1. adsorbed CH3O → adsorbed CH3 + adsorbed O on η2-CuAl(001) with Al/Cu termination, lattice axes labelled so that b < c < a: r2SCAN+rVV10//rev-vdW-DF2 (remark: not checked against measurements) reaction energy (each species adsorbed separately) -0.85 eV
2. N2* cracking to 2 atomic N* on a Ti5Si3(0001) slab with an Si/Ti mixed termination: RPBE//rev-vdW-DF2 (remark: not checked against measurements; the program warned about an electronic state; an adsorbed atom has sunk below the surface) reaction energy (each species adsorbed separately) -5.44 eV
3. Rh(CH2CHCHCH)(ads) → Rh(ads) + CH2CHCHCH(ads) on Rh(100): RPBE//rev-vdW-DF2 (remark: this method puts whole depositions too far uphill) reaction energy (each species adsorbed separately) -0.01 eV
4. reaction Ni(tmeda)(C2H5)Cl* → Ni(tmeda)(C2H4)Cl* + H* on Al-terminated Ni2Al3(10-11), tmeda: tetramethylethylenediamine: r2SCAN+rVV10//rev-vdW-DF2 (remark: this method puts whole depositions too far uphill; a bond is so stretched that an adsorbate may be little more than its pieces; a pose with a barely broken bond is lower) reaction energy (each species adsorbed separately) 0.27 eV
5. the reaction Rh(CO)* → Rh* + CO* on Si-terminated MnP-type RhSi(011) (axes b < a < c) precovered with 15.2 Si per nm², 1.58 nm² cell: RPBE//rev-vdW-DF2 (remark: this method puts whole depositions too far uphill; the surface itself rearranges) reaction energy (each species adsorbed separately) 1.41 eV
6. reaction Ru(Me-amd)2* → Ru(CH3NC(CH3)NCH2)(Me-amd)* + H* on Ru(10-15), Me-amd: N,N'-dimethylacetamidinate: RPBE//rev-vdW-DF2 (remark: this method puts whole depositions too far uphill) reaction energy (each species adsorbed separately) -0.22 eV
7. *SiI3N(CH3)2 → *SiI2N(CH3)2 + *I on Mo5Si3(110) (Si-terminated): rev-vdW-DF2 (remark: not checked against measurements) reaction energy (each species adsorbed separately) -1.94 eV
8. AlN(10-10), with one OH on each top Al and one H on each top N, etch step *Al + *NH2 + HCl(g) → *Al-Cl + NH3(g) (HCl turning NH2 into NH3; once the site has reacted with 1 HCl), 0.93 nm² cell: HSE06-D3(BJ)//r2SCAN+rVV10 (remark: not checked against measurements; includes the relief of any strain from the step before; other bonds change too; the surface is metastable, as it has a lower form) reaction energy (from the separated reactants to the separated products) 0.01 eV, reaction energy (from the separated reactants to the adsorbed products, before desorption) -0.19 eV
9. the reaction ZrCp2Cl2* + H* → ZrCp2Cl* + HCl* on Al-terminated D023-ZrAl3(110): optB88-vdW//rev-vdW-DF2 (remark: this method puts whole depositions too far uphill) reaction energy (each species adsorbed separately) 1.38 eV
10. bare anatase TiO2(001), etch step *TiCl + HCl(g) → *TiCl-Cl + H (on 1 O) (HCl splitting its H-Cl bond; once the site has reacted with 1 HCl), 1.28 nm² supercell: ωB97M-V//r2SCAN+rVV10 (remark: not checked against measurements; other bonds change too; the product isn't quite the equation's; the surface is metastable, as it has a lower form) reaction energy (from the separated reactants to the product) -0.71 eV
11. a-GeS2, reaction S-S + NH3 → S-NH2 + H-S of one molecule with one S-S bond, lowest value found among bonds of this type: r2SCAN on r2SCAN+rVV10 geometries (remark: the same calculation in r2SCAN+rVV10 missed its lab check on reaction energies; a learned potential made the glass) reaction energy (from the free gas and the empty glass, negative if favourable) -0.22 eV
12. a-SiO2 with OH:Si = 1:6 (Si36O75H6 cell), reaction Si-OH + H2S → Si-SH + H2O of one molecule with one Si-OH bond, for a single site chosen for its low-energy transition state, bond length 1.61 Å, the Si under attack bound to 4 O and the departing O to 1 H and 1 Si at 125° to that bond: rev-vdW-DF2 on r2SCAN+rVV10 geometries (remark: the same calculation in r2SCAN+rVV10 missed its lab check on reaction energies; the glass is a bond-switching model) reaction energy (from the free gas and the empty glass, with the by-product removed to the gas, negative if favourable) 0.76 eV